Computed values

crystal, case, theory, average platinum–hydroxide bond distance [Å], average Pt–Ow bond distance [Å], mean number of H-bonds donated by the solute to the outer waters, mean count of accepted hydrogen bonds from outer-sphere water
monocation [Pt(OH)(H₂O)₃]⁺ in water solution, "SP-4 geometry, singlet spin state", B3LYP-D4/C-PCM with 12 explicit outer waters, 2.010, 2.057, 6.7, 3.7